| compound | space group | case | theory | remark | result |
|---|---|---|---|---|---|
| a-GeSe | - | reaction Ge-Se + H2 → Ge-H + H-Se of one molecule with one Ge-Se bond, at one 2.48 Å bond picked for a low transition state, with the attacked Ge bonded to 2 Se and 2 Ge, and the leaving Se to 2 Ge at an angle of 86° to the bond | r2SCAN on r2SCAN+rVV10 geometries | the same calculation in r2SCAN+rVV10 missed its lab check on reaction energies; a learned potential made the glass; other bonds change too | overall reaction energy from the free gas molecule and guest-free glass to the product (negative if downhill) 0.47 eV |
| acid-mediated (H₃O⁺) hydrolytic scission of the Si–O bond in aqueous SiF₃-OZr(OH)₃ (a molecular model of zirconium silicate) | - | 3 further explicit waters, etchant at 1 mol/L, associative path | r2SCAN-D4/SMD//B3LYP-D4 | this method missed its lab check; includes the metal's uptake of water; the metal may hold too few waters; forms with a further bridge, which can be much lower, were left out | G_rel of the reactant complex (RC) at 25 °C, with the infinitely separated reactants set to zero -48.0 kJ mol⁻¹; ΔG_TS1 referenced to the separate reactants (Si–O bond making and H transfer, T = 25 °C) -12.7 kJ mol⁻¹; Gibbs free energy of the first intermediate (adduct) relative to the separated reactants at 25 °C -39.7 kJ mol⁻¹; G(TS2) − G(separated reactants) for H transfer at 25 °C 1.2 kJ mol⁻¹; free energy of intermediate 2 (an adduct) with respect to the isolated reactants at 25 °C -23.9 kJ mol⁻¹; Gibbs energy ΔG of the Si–O bond-breaking transition state TS3 at 25 °C referenced to infinitely separated reactants -4.9 kJ mol⁻¹ |
| CH₂CH₂I on Cl-precovered Ru(0001) (5.9 Cl/nm²) | - | 1.02 nm² cell | r2SCAN+rVV10//rev-vdW-DF2 | the same calculation in rev-vdW-DF2 missed its lab check on clean surfaces | ΔE_form with CH₄, HI and H₂ gases as the energy reference 1.12 eV |
| amorphous In-Ga-O with In:Ga = 1:2 | - | Ga atom (bonded to 4 O; 3.92 Å from the defect) at an O vacancy (charge +2; the missing O was bonded to 1 In and 2 Ga; nearest metals Ga at 2.0 Å, Ga at 2.1 Å, In at 2.2 Å, Ga at 3.3 Å and Ga at 3.5 Å) | LAK on r2SCAN geometries | such values missed their lab check; a learned potential made the glass; the sign means little, as η is near 1 | nuclear quadrupole coupling constant C_Q of ⁷¹Ga -12.8 MHz |
| amorphous In-Ga-O with In:Ga = 1:1 | - | O atom (bonded to 1 In and 2 Ga; 3.46 Å from the defect) at an O vacancy with one H 2.1 Å away (charge -1; as H on metal; the missing O was bonded to 1 In and 2 Ga; the metals nearest to the vacant site are Ga at 1.4 Å, In at 1.7 Å, Ga at 2.5 Å, Ga at 3.4 Å and Ga at 3.4 Å) | r²SCAN | such values missed their lab check; a learned potential made the glass; the structure isn't a minimum in HSE06; metals trap two of the electrons, and in HSE06 such forms are almost never as stable as charge +1 | ¹⁷O C_Q 6.34 MHz; asymmetry parameter of the nuclear quadrupole interaction 0.59 |
| amorphous Ga-Zn oxide (Ga:Zn = 1:1) | - | O atom (neighbours Ga at 1.85 Å (which has 4 O), Ga at 1.86 Å (5 O), Zn at 2.00 Å (4 O); 1.65 Å from the defect) at an O vacancy (charge +2; the missing O was bonded to 2 Ga and 1 Zn; nearest metals Zn at 1.8 Å, Ga at 2.0 Å, Ga at 2.4 Å, Ga at 3.0 Å and Zn at 3.2 Å), 1 eV broadening, energy scale calibrated to ZnO's measured peak | LAK with a full core hole on r2SCAN geometries | not checked against measurements; a learned potential made the glass | X-ray absorption cross-section σ at O K-edge peak 1 of 2 1.30 Mb; O K-edge XANES peak height (absolute cross section, 2nd of 2 peaks) 0.51 Mb |
| (-111)-oriented monoclinic ZrO₂ after surface hydroxylation (4.5 × 10¹⁴ OH/cm² in bridging sites) | - | C atom (bonded to 3 H and Ga; C-Ga 1.98 Å) of intact adsorbed GaMe3, coverage 0.75 per nm² | r2SCAN+rVV10 | a bond of the surface opens | bonded C–H distance 1.09 Å; height above the topmost non-hydrogen atom of the adsorbate-free surface 3.4 Å |
| aqueous [Hg(C2H8N2)(OH)]⁺ | - | T-shaped, singlet, ligand bound by 2 amine N; ligand, in any protonation state: ethylenediamine | B3LYP-D4/C-PCM with 12 explicit outer waters | - | average Hg–N(amine) bond length 2.348 Å; mean bond length ⟨Hg–OH⟩ 2.059 Å; count of donated hydrogen bonds to outer-sphere water 4; number of HOH···solute hydrogen bonds from the outer waters 2 |
| gas-phase dissociative electron attachment e⁻ + PdCl2(cod) → PdCl(cod)⁻ (rearranged) + Cl | - | cod: 1,5-cyclooctadiene | B2GP-PLYP-D3(BJ)//ωB97X-D3(BJ) | not checked against measurements | thermodynamic threshold energy at 0 K 0.88 eV |
| hydroxylated wurtzite ZnO(10-10) bearing terminal OH, bridging OH and H₂O at 3.0, 3.0 and 3.0 per nm² respectively | - | C atom (in C2H6Al; bonded to 3 H and Al; one of 2 alike) of the adsorbed product of the step O-H* + AlMe3 → O-AlMe2* + CH4, coverage 0.75 per nm² | r2SCAN ΔSCF on r2SCAN+rVV10 geometries | its lab check passed, but had no case like this; the product may have lower forms | EB(C 1s) (adsorbate-free surface E_vac = 0, calibrated to one experimental line) 287.85 eV |
| hydroxylated α-cristobalite SiO₂(101) (single silanols, 4.9 OH/nm²) | - | band of the bend of OH bonded to Si (mixed with the rock of CH3 bonded to N; antisymmetric N-C stretch of CH3 bonded to N; the highest in wavenumber of 3 such; one mode per cell) at the reacting site after the step O-H* + HfCp(NMe2)3 → O-Hf(C5H5)(NMe2)2* + HNMe2, 1.6 nm² cell | r2SCAN+rVV10 | not checked against measurements; the product may have lower forms | infrared band strength per cell for out-of-plane polarisation 53 km/mol |
| MgZnSe₂ | P-4m2 | F-on-Se substitution, an ordered alloy | DD-RSH-CAM | - | nearest-neighbour F–Mg distance, charge state +1 1.89 Å; F displacement from the ideal lattice site, charge state +1 0.86 Å; nearest-neighbour F–Mg distance, charge state -1 1.85 Å; F displacement from the ideal lattice site, charge state -1 1.38 Å |
| gas-phase dissociation Pt(CO)2(PMe3) → Pt(CO)2 + PMe3 | - | - | r2SCAN-D4//ωB97X-D3(BJ) | not checked against measurements | bond cleavage energy at 0 K 1.59 eV |
| copper (Cu) | Fm-3m | solute Co on the (111) surface, unreconstructed, with the B step (close-packed, with a triangular microfacet), on the vicinal (332) surface with terraces 11.7 Å wide, one Co per 7.6 Å of step, with Co in place of a top-layer Cu atom at the step's foot | GGA-PBEsol | - | vertical position with respect to the bulk-terminated step edge (positive upward) -2.12 Å; lateral offset from the unrelaxed step edge toward the lower terrace 0.75 Å; minimum Co-Cu distance 2.44 Å |
| amorphous In-Zn-O with In:Zn = 1:2 | - | Zn atom (bonded to 4 O at 1.95 to 2.07 Å), defect-free, quenched sample 4 | r2SCAN with semicore states | such values missed their lab check; a learned potential made the glass | ⁶⁷Zn C_Q -25.2 MHz |
| gas-phase oxidative addition Ir(C₂H₄)(acac) + CH₃OH -> IrH(C₂H₄)(CH₃O)(acac) (acac = acetylacetonate) | - | acac: acetylacetonate | transition-state theory with Eckart tunneling on ωB97M-V//ωB97X-D3(BJ) | this method missed its lab check on rates; overstated, as the saddle lies below the reactants; may be far slower at low pressure | log10 P_rxn (per collision, T = 100 °C, high-pressure limit) -0.1; log10 P_rxn (per collision, T = 200 °C, high-pressure limit) -0.9; log10 P_rxn (per collision, T = 300 °C, high-pressure limit) -1.7; log10 P_rxn (per collision, T = 400 °C, high-pressure limit) -2.2 |
| α-quartz germanium dioxide | - | vacancy–vacancy complex (V_Ge–V_O), charge -2, atom: Ge with 4 O at 1.68 to 1.81 Å, 3.0 Å from the defect | r2SCAN ΔSCF | such values missed their lab check; an unsure alignment | Ge 2p BE shift vs. pristine crystal -2.02 eV; initial-state Ge 2p binding-energy shift with respect to the pristine crystal -1.97 eV |
| regular Si-O bond adjacent to the Si₄O₅N₂/Si(001) interface | - | 1.4 Å into the amorphous Si4O5N2 from interface 1, total charge 0, reaction: among the atoms of Si-O + H2, a step that breaks H-H and forms Si-H and O-H | HISS | one path at one site in one model; a more direct path may be much lower; the products have a lower arrangement; not checked against measurements | back-reaction barrier, Eb,rev 1.35 eV |
| alpha-calcium fluoride | - | O–O complex (O_F–O_F), charge 0, D2h symmetry, local vibrational mode: the 2nd highest of 3 | r²SCAN | - | harmonic wavenumber 509 cm⁻¹; harmonic vibrational wavenumber after ¹⁶O → ¹⁸O substitution of both defect O atoms 490 cm⁻¹ |
| monoclinic HfO₂ (-111) surface after fluorination (18.3 × 10¹⁴ F atoms/cm²) | - | N atom (bonded to 2 C and Si) of intact adsorbed SiH(NMe2)3, coverage 0.76 per nm² | PBEsol ΔSCF on r2SCAN+rVV10 geometries | not checked against measurements; the surface is metastable, as it has a lower form; a bond of the surface opens | N 1s CLS (ref.: N bonded to 2 C and Si in SiH(NMe2)3 gas) 2.83 eV |
| gas-phase dissociative ionization e⁻ + Ti(NMe2)3 → Ti(NMe2)2 + NMe2⁺ (rearranged) + 2 e⁻ | - | - | PBE0-D3(BJ)//ωB97X-D3(BJ) | not checked against measurements | thermodynamic threshold energy at 0 K 9.32 eV |
| unmodified platinum (111) | - | ordered monolayer of the phosphonic acid C18H39O3P (R-PO(OH)2 → RPO3H* + ½ H2, R = octadecyl), 4.28 molecules per nm², 2 per cell | rev-vdW-DF2 | this kind of calculation missed its lab check; such changes were mostly too negative | work function change upon coating -1.91 eV |
| 4H-silicon carbide | P6₃mc | Au interstitial defect, 4H polytype, charge +2, spin 1/2, about Cs symmetry, nucleus: Si with 4 C at 1.84 to 1.89 Å, 1.84 Å from the atom with the most spin, mean of 2 alike | DD-PBE0 on HSE06 geometries | - | Voronoi atomic spin population ρ 0.007 electrons |
| the gas-phase protolysis TiH2I2 + H2 → TiH3I + HI | - | - | collision-limit rate theory on PW6B95-D3(BJ)//ωB97X-D3(BJ) | the same calculation in ωB97M-V missed its lab check on rates; no saddle was found, and the real rate may be far lower | log10 rate constant (upper bound, cm3 molecule-1 s-1, 100 °C, high-P limit) -34.8; log10 rate constant (upper bound, cm3 molecule-1 s-1, 200 °C, high-P limit) -29.2; log10 rate constant (upper bound, cm3 molecule-1 s-1, 300 °C, high-P limit) -25.5; log10 rate constant (upper bound, cm3 molecule-1 s-1, 400 °C, high-P limit) -22.9 |
| antipolar orthorhombic (Pbca) ZrO2 with S on 6.25% of the anion sites | - | stress-free, Zr32O60S4 cell | DFT-LDA | not checked against measurements | smallest pseudocubic lattice constant 5.032 Å; second-longest pseudocubic lattice parameter 5.078 Å; longest pseudocubic lattice constant 5.291 Å |
| gaseous SiCl2(NHtBu) | - | name: (tert-butylamido)dichlorosilicon | binary-encounter-Bethe (BEB) theory on G0W0 levels//ωB97X-D3(BJ) | this method missed its lab check | peak total electron-impact ionisation cross-section 23.8 Å² |
| gaseous YMeCl2 | - | name: dichloro(methyl)yttrium | binary-encounter-Bethe (BEB) theory on G0W0 levels//ωB97X-D3(BJ) | not checked against measurements | electron-impact total ionization cross section (TICS) at 10 eV 0.0564 Å²; electron-impact total ionization cross section (TICS) at 12 eV 0.496 Å²; electron-impact total ionization cross section (TICS) at 15 eV 2.91 Å²; electron-impact total ionization cross section (TICS) at 20 eV 6.66 Å²; electron-impact total ionization cross section (TICS) at 30 eV 11.2 Å²; electron-impact total ionization cross section (TICS) at 50 eV 14.6 Å² |
| hydroxylated α-Al₂O₃(0001) surface with 15.3 bridging OH groups per nm² | - | band of the C-C stretch of CH bonded to two C and Hf (mixed with the bend of CH bonded to two C and Hf; C-C stretch of CH3 bonded to C; the highest in wavenumber of 4 such; one mode per cell) at the reacting site after the step O-H* + Hf(MeCp)2Me(OMe) → O-Hf(MeCp)2(OMe)* + CH4, 1.4 nm² cell | GGA-PBEsol | the product may have lower forms | average interatomic distance in the bonds that stretch 1.417 Å |
| magnesium oxide (MgO) | Fm-3m | P interstitial defect, charge -1 | GGA-PBEsol | - | shortest P–O interatomic distance 1.64 Å; radial force constant of the shortest P–O pair 27.9 eV/Å²; P–Mg distance to the 3 nearest Mg neighbors 2.22 Å; force constant k of the P–Mg stretch (3 nearest Mg atoms) 13.0 eV/Å²; d(P–Mg) for the 4th–6th nearest Mg atoms 2.40 Å; k_stretch(P–Mg) for the 4th–6th nearest Mg 5.1 eV/Å² |
| amorphous SiOCN with 11% H (modelled as Si40O40N18C10H14) | - | reaction Si-N + H2S → Si-SH + H-N of one molecule with one Si-N bond, mean over 3 typical bonds | PBE0-D3(BJ) on r2SCAN+rVV10 geometries | the same calculation in r2SCAN+rVV10 missed its lab check on reaction energies; the glass is a bond-switching model; at some sites the attacked bond doesn't fully break | overall reaction energy from the free gas molecule and guest-free glass to the product (negative if downhill) 1.34 eV |
| wurtzite Al₀.₇₅Sc₀.₂₅N carrying Be on the cation sublattice at 2.08% site occupancy and O on the anion sublattice at 2.08% site occupancy | - | stress-free, one quasi-random Al35Sc12BeN47O cell, lowest unconstrained path found for polarization reversal in 48 formula units | DFT-LDA | not checked against measurements | energy barrier for polarization reversal 65.2 meV per formula unit |
| hexagonal lanthanum oxide | - | Si–Sr complex (Si_La–Sr_La), charge +1, spin 1/2, about C1 symmetry, nucleus: Sr with 6 O at 2.40 to 2.78 Å, part of the defect, 5.51 Å from the atom with the most spin | HSE | a lower, rearranged state exists; the isotropic part lacks core polarization | ⁸⁷Sr principal hyperfine coupling constant of smallest magnitude 0.00 MHz; intermediate-magnitude principal value of the ⁸⁷Sr hyperfine tensor 0.12 MHz; strontium-87 hyperfine tensor eigenvalue with the largest absolute value 0.13 MHz |